{"formula": "L12 MnPt3", "sg": "Pm-3m", "case": "Li substituting for Mn, 1 in 8", "xc": "TM", "remark": "doubtful: it includes the strain energy of another functional's geometry", "substitutional energy [eV]": 0.16}
{"formula": "Ti3CrN4", "sg": "R-3m", "case": "(11-20) surface, 7.4 Å film", "xc": "HSE06 hybrid DFT", "magnetization M [μ_B/atom]": 0.41}
{"formula": "Ta3MoW4B4", "sg": "No. 38", "xc": "HSE06 hybrid DFT", "remark": "doubtful: it includes the strain energy of another functional's geometry", "formation energy per atom [eV per atom]": -0.47}
{"formula": "MoPt3", "sg": "P4/mmm", "case": "Re substituting for Mo, 1 in 9", "xc": "vdW-DF-C09", "DOS within ~0.4 eV of EF [states/eV per atom]": 0.816}
{"formula": "(001)-oriented Ca3InN3 surface", "sg": "No. 63", "case": "thickness t = 10.0 Å", "xc": "DFT (PBEsol)", "electron affinity χ [eV]": 3.22}
{"formula": "La5AgIn4", "sg": "P4/mmm", "xc": "HSE12", "computed band gap [eV]": 0.00}
{"formula": "(001)-oriented Au8InSn2 surface", "sg": "No. 12", "case": "thickness t = 19.3 Å", "xc": "optPBE-vdW", "remark": "doubtful: it includes the strain energy of another functional's geometry", "specific surface energy [J/m2]": 0.41}
{"formula": "Na2Ti6O13", "sg": "No. 12", "case": "Pb substitutional on Na, 1-in-4 replacement", "xc": "r2SCAN meta-GGA", "maximum site-projected spin moment [Bohr magnetons]": 0.148}
{"formula": "cubic Ca2Sn", "sg": "Fm-3m", "case": "(111) surface, 8.6 Å film", "xc": "r2SCAN meta-GGA", "specific surface energy [J/m2]": 0.49}
{"formula": "KRbCo4Se4", "sg": "No. 65", "xc": "HSE12s", "remark": "doubtful", "excess enthalpy over a mechanical mixture of I4/mmm RbCo2Se2 and I4/mmm KCo2Se2 [meV/atom]": 1.461}
{"formula": "MnPdPtO6", "sg": "P312", "xc": "B3PW91", "magnetization M [μ_B/atom]": 0.33}
{"formula": "NiNb2S6", "sg": "C2/m", "case": "neutral S vacancy (next to 2 Nb and 1 Ni), 27-atom cell", "xc": "DFT-LDA", "DOS within ~0.4 eV of EF [states/eV per atom]": 0.303}